DFT results

C$_4$MoNbTa$_2$ (space group Pmm2) (under 5 GPa) was studied in PET-OMAD-S (machine-learned potential), where its volume equals 10.8 Å^3/atom.

Within DFT-PBE, SeTe (space group P1) (P1 ordered phase, 33% dissimilar pairs) (remark: doubtful: it includes the strain energy of another functional's geometry) is found to have an E$_f$ of 0.04 eV per atom.